Simulation summary

At the r2SCAN level, Ti substituting for Al at the coincidence interface of Al-terminated θ-CuAl2(001) with O-terminated α-quartz SiO2(0001) (most stable site, one solute atom per 1.08 nm², matched at 3:5 surface cells, rotated by 15°, SiO2 strained by 3.5% and -0.4%) (remark: an idealized interface, with no sites tried inside the SiO2; the partner has distorted) shows a minimum Ti-Cu distance from the solute of 2.61 Å, a minimum Ti-Al distance from the solute of 2.70 Å, a magnetic moment of the Ti solute (Hirshfeld) of 0.00 Bohr magnetons and a Ti solute Voronoi volume of 15.9 Å^3.